Calculated properties

compound & space group & functional & largest shear thickness coupling k2 [%] & largest clamped film e31f [C/m²] & largest harvesting figure [GPa] \\
\hline
PdVO$_{4}$ & I4$_{1}$md & r2SCAN+U and HSE06 & 0.3 & 0.53 & 1.7 \\
NaEuAsS$_{4}$ & Ama2 & PBEsol+U & 11.7 & 0.62 & 4.0 \\
Hg$_{3}$BeS$_{4}$ & I$\bar{4}$2m & r2SCAN meta-GGA & 9.3 & 0.75 & 3.2 \\
Ga$_{2}$SnTe & I$\bar{4}$2d & r2SCAN+rVV10 and r2SCAN & 2.4 & 0.37 & 0.8 \\